Simulation summary

Task: estimate the DFT-r2SCAN result for intermetallic Co₇Ni [Fm3̄m, no. 225].
Answer: largest atomic moment 1.99 μB, magnetisation 1.86 T, size of the spin polarisation at Fermi level 68 % and lead of parallel spins over the best other order 115 meV per magnetic atom

Task: estimate the DFT-r2SCAN result for the niobium manganese aluminum silicide NbMn₆Al₆Si₈ [C2, no. 5].
Answer: largest atomic moment 1.89 μB, magnetisation 0.00 T and size of the spin polarisation at Fermi level 0.00 %

Q: What does DFT-r2SCAN give for the calcium vanadium oxide Ca₄VO₅ [R3̄m, no. 166]?
A: The largest atomic moment is 2.18 μB, the magnetisation is 0.00 T and the lead of parallel spins over the best other order is -110 meV per magnetic atom.

Task: estimate the r²SCAN+U result for the strontium titanium oxide SrTiO₂ [Cmcm, no. 63].
Answer: largest atomic moment 0.87 μB, magnetisation 0.00 T and lead of parallel spins over the best other order -69 meV per magnetic atom

Q: What does DFT-r2SCAN give for the niobium manganese silicide Nb₂Mn₂Si [C2/m, no. 12] (remark: the magnetic order is undecided)?
A: The largest atomic moment is 2.66 μB, the magnetisation is 0.00 T, the size of the spin polarisation at Fermi level is 0.00 % and the lead of parallel spins over the best other order is -49 meV per magnetic atom.

Q: What does DFT-r2SCAN give for intermetallic FePd₆Au [Fm3̄m, no. 225]?
A: The largest atomic moment is 3.62 μB, the magnetisation is 0.52 T, the size of the spin polarisation at Fermi level is 63 % and the lead of parallel spins over the best other order is 61 meV per magnetic atom.

Task: estimate the DFT-r2SCAN result for Ba₂LaTi₃H₃O₆ [P6₃/mmc, no. 194].
Answer: largest atomic moment 0.52 μB, magnetisation 0.00 T, size of the spin polarisation at Fermi level 0.00 % and lead of parallel spins over the best other order -6 meV per magnetic atom

Q: What does r²SCAN+rVV10 give for the magnesium manganese tantalum selenide MgMnTa₂Se₆ [R3̄m, no. 166] (remark: the magnetic order is undecided)?
A: The largest atomic moment is 3.21 μB, the magnetisation is 0.17 T, the size of the spin polarisation at Fermi level is 78 % and the lead of parallel spins over the best other order is 0.0 meV per magnetic atom.